Computed values

Calculations on Au$_2$IrAg$_3$ (P4/mmm, tetragonal) with PET-OMAD-S (machine-learned potential) yield a volume of 16.2 Å³/atom. With r²SCAN, we obtain for CuAuV$_4$C$_2$ (P$\bar{6}$m2, hexagonal) a volume of 11.8 Å³/atom. Measurements on Te2Bi2Se (R-3m) find a formation enthalpy of -112 kJ/mol. With r²SCAN+D3(BJ), we obtain for tetradymite-type Te2Bi2Se (R-3m) a formation energy of -0.34 eV/atom. With r²SCAN, we obtain for Ni$_2$HfSi$_3$ (P$\bar{4}$m2, tetragonal) a formation energy of -0.47 eV/atom. Calculations on TiLiNaF$_6$ (P312, trigonal) with G0W0+BSE yield a binding energy of the lowest direct exciton of 3.613 eV, an energy of the lowest bright exciton of 6.216 eV and a refractive index at 589 nm with excitons of 1.539. With HSE12s, we obtain for paramontroseite VO$_2$ (+2.4% biaxial strain in the (010) plane, other dimensions held) a largest spin moment on one atom of 0.892 μB, an energy relative to the unstrained cell of 13.10 meV/atom and a mean in-plane stress, positive in tension of 7.971 GPa. Calculations on Ga$_5$PdSc$_3$ (P$\bar{6}$2m, hexagonal) with r²SCAN yield a resistivity at 300 K of 29.2 μΩ cm. With MACE-MPA-0 (machine-learned potential), we obtain for AgW$_4$ (I4/mmm, tetragonal) a formation energy of 0.44 eV/atom.